DFT results

gas-phase abstraction Ta((CH3)3CN)(N(CH3)2)3 + H → Ta((CH3)3CN)(CH3NCH2)(N(CH3)2)2 + H2 / ωB97M-V//ωB97X-D3(BJ) / Eckart tunneling factor at the highest transition state (100 °C): 2.3 / Eckart tunneling factor at the highest transition state (200 °C): 1.7 / Eckart tunneling factor at the highest transition state (300 °C): 1.4 / Eckart tunneling factor at the highest transition state (400 °C): 1.3
molybdenum complex Mo(cyclo-CCHCHCHCHCH)(C6H6) adsorbed on the (111) face of Mo / r2SCAN+rVV10//rev-vdW-DF2 (remark: the same calculation in rev-vdW-DF2 missed its lab check) / formation energy (against Mo(s), CH4(g) and H2(g)): 10.76 eV
EtNH2 adsorbed on Si(100)-(2×1), with one OH and one H on each dimer, and every OH on the same side of the row, coverage 0.85 per nm², intact / RPBE-D3//r2SCAN+rVV10 (remark: not checked against measurements) / adsorption energy (negative if bound): -0.80 eV
hydroxylated rutile SnO2(110) with 4.7 terminal OH and 4.7 bridging OH per nm², reaction O-H* + GaMe3 → O-GaMe2* + CH4 (first ligand exchange), 1.29 nm² slab cell / transition-state theory on rev-vdW-DF2//r2SCAN+rVV10 (remark: r2SCAN+rVV10 missed its lab check on barriers; a higher saddle may lie on the way; sensitive to the slab's thickness) / log10 of the rate constant of crossing the barrier in s⁻¹ (from the adsorbed state, 300 °C): 9.9 / log10 of the rate constant of crossing the barrier in s⁻¹ (from the adsorbed state, 400 °C): 10.3
cubic Ta [Im-3m, No. 229], substitutional I / r2SCAN + defect scattering theory / residual resistivity in the dilute limit: 6.86 μΩ cm per at.%
gas-phase dissociative electron attachment e⁻ + Ti(OiPr)4 → Ti(OiPr)3 + OiPr⁻ / PBE0-D3(BJ)//ωB97X-D3(BJ) (remark: not checked against measurements) / thermochemical threshold energy at 0 K: 2.37 eV
gas-phase silylation Ni(acac)2 + Si2H6 → Ni(SiH3)(acac) + SiH3OC(CH3)(CHC(CH3)(O)), acac: acetylacetonate / transition-state theory with Eckart tunneling on ωB97M-V//ωB97X-D3(BJ) (remark: not checked against measurements; a ground state's spin is unsure) / log10 of the rate constant in cm³ molecule⁻¹ s⁻¹ (100 °C, high-pressure limit): -27.7 / log10 of the rate constant in cm³ molecule⁻¹ s⁻¹ (200 °C, high-pressure limit): -25.2 / log10 of the rate constant in cm³ molecule⁻¹ s⁻¹ (300 °C, high-pressure limit): -23.5 / log10 of the rate constant in cm³ molecule⁻¹ s⁻¹ (400 °C, high-pressure limit): -22.3
bare Rh(111), Mg atom (bonded to 6 C, and to 3 Rh of the surface) of intact adsorbed MgCp2, coverage 1.01 per nm² / r2SCAN on r2SCAN+rVV10 geometries (remark: partly dissociated, with a bond stretched by over 18%; at best metastable, as a reacted form is lower) / Bader charge of Mg (ground state): 1.58 e / Bader charge of Mg (with the core hole, counting its charge): 1.60 e / adsorbate's gain of Bader electrons with the core hole (which overstates the charge transfer): 0.98
cubic InAs [F-43m, No. 216], twin lamella with a thickness of 3d (d = interplanar spacing) on (111), both interfaces combined / HSE06 on r2SCAN geometries (remark: not checked against measurements; the cell has little or no gap) / fault energy: 26.1 mJ/m²
(101) face of alpha-cristobalite SiO2 carrying 4.9 hydroxyls per square nanometre as single silanols, O atom (in HMgO; bonded to H and Mg; accepting an H bond from O) of the adsorbed product of the step O-Mg(C5H5)* + H2O → O-Mg(OH)* + CpH (earlier: MgCp2 binds at O-H and loses Cp as CpH), areal coverage of 0.61 per square nanometer / r2SCAN ΔSCF on r2SCAN+rVV10 geometries (remark: its lab check passed, but had no case like this; the product may have lower forms) / core-level O 1s binding energy (from the vacuum level of the adsorbate-free surface, calibrated to one measured line): 536.97 eV / core-level O 1s binding-energy shift (relative to the substrate's own line): -1.01 eV / initial-state part of the O 1s shift (relative to the substrate's own line): -1.55 eV / final-state (screening) part of the O 1s shift (relative to the substrate's own line): 0.54 eV
CO adsorbed on chlorinated m-HfO2(-111) (2.3 nm⁻² terminal Cl, 6.9 nm⁻² bridging Cl), molecular adsorption, coverage 0.76 nm⁻² / HSE06-D3//r2SCAN+rVV10 (remark: not checked against measurements) / adsorption energy (negative if bound): -0.19 eV
Σ77 (8-23)[11-2] symmetric tilt grain boundary in fcc Al / DFT-r2SCAN (remark: not checked against measurements) / work of separation to the crystal's plain, relaxed faces: 1.67 J/m² / work of cleaving the perfect crystal on the boundary's planes: 2.25 J/m²